Calculated properties

According to r2SCAN, tetragonal Zn₄Ni₁₅Fe (P4/mmm) has a shear elastic modulus of 82 GPa and a Young's modulus E of 217 GPa.
According to r2SCAN, orthorhombic Au₃Pd₅ (C222) has a shear elastic modulus of 38 GPa and a Young's modulus E of 107 GPa.
According to r2SCAN, rhombohedral Sc₂AsS (R3̄m) has a shear elastic modulus of 66 GPa and a Young's modulus E of 161 GPa.
According to r²SCAN+rVV10, orthorhombic Sn₄In₂NiEr₂ (Cmmm) has a shear elastic modulus of 44 GPa and a Young's modulus E of 109 GPa.
According to r2SCAN, tetragonal BiBa₂H (P4/nmm) has a shear elastic modulus of 20 GPa and a Young's modulus E of 50 GPa.
According to r2SCAN, trigonal Pb₂K₂Ge₂O₇ (P3̄) has a shear elastic modulus of 24 GPa and a Young's modulus E of 61 GPa.
According to r2SCAN, Cd4OS3 (P-43m) has a shear elastic modulus of 16 GPa and a Young's modulus E of 44 GPa.
According to r2SCAN, rhombohedral SrHfB₂O₆ (R3̄) has a shear elastic modulus of 51 GPa and a Young's modulus E of 132 GPa.
According to r²SCAN+U, triphylite (FeLiPO₄) has a shear elastic modulus of 51 GPa and a Young's modulus E of 131 GPa.
According to r2SCAN, tetragonal Nb₅Ba₂O₉ (P4/mmm) has a shear elastic modulus of 116 GPa and a Young's modulus E of 289 GPa.
According to r2SCAN, tetragonal InAg₂ (P4₂/mnm) has a shear elastic modulus of 21 GPa and a Young's modulus E of 57 GPa.
According to r2SCAN, Ca2Cu7 (R-3m) has a shear elastic modulus of 33 GPa and a Young's modulus E of 88 GPa.
According to r2SCAN, Heusler Co₂MnTi has a shear elastic modulus of 97 GPa and a Young's modulus E of 243 GPa.
According to r2SCAN, Ti2PbC (P63/mmc) has a shear elastic modulus of 81 GPa and a Young's modulus E of 201 GPa.
At the r2SCAN level, monoclinic Nb₅Sr₄O₁₅ (C2/m) shows a shear elastic modulus of 103 GPa and a Young's modulus E of 262 GPa.
According to r2SCAN, cubic Pd₃CaO₄ (Pm3̄n) has a shear elastic modulus of 61 GPa and a Young's modulus E of 164 GPa.